MgLaCuZn (space group F-43m, #216) by SevenNet-l3i5 (machine-learned potential) -> VRH shear modulus G 23.78 GPa, E<sub>VRH</sub> 63.04 GPa, elastic stiffness coefficient c<sub>11</sub> 86.77 GPa, elastic stiffness coefficient c<sub>12</sub> 47.03 GPa, elastic stiffness coefficient c<sub>44</sub> 26.81 GPa, isotropic Poisson ratio (VRH) 0.326
Ag2PtF6 (space group R-3) by DFT (PBEsol) -> VRH shear modulus G 5.82 GPa, E<sub>VRH</sub> 16.04 GPa, elastic stiffness coefficient c<sub>11</sub> 46.73 GPa, elastic stiffness coefficient c<sub>12</sub> 31.75 GPa, elastic stiffness coefficient c<sub>13</sub> 13.97 GPa
Ge4Se2STe (space group Cmmm) by DFT-LDA -> VRH shear modulus G 51.59 GPa, E<sub>VRH</sub> 123.4 GPa, isotropic Poisson ratio (VRH) 0.196, polycrystalline longitudinal sound velocity 4.814 km/s, polycrystalline transverse sound velocity 2.959 km/s, Debye temperature from elastic constants 350.1 K
HfRuI<sub>4</sub>Br<sub>2</sub> (space group C2/m, #12) by PET-MAD-S 1.6+D3(BJ) (machine-learned potential) -> VRH shear modulus G 12.29 GPa, E<sub>VRH</sub> 29.31 GPa, ω<sub>max</sub>(Γ) of the simulation cell 228.1 cm⁻¹, isotropic Poisson ratio (VRH) 0.193